First-principles data

crystal; space group; theory; surface energy σ [J/m2]
LaNbO4(101) surface; I41/a, No. 88; r2SCAN; 1.03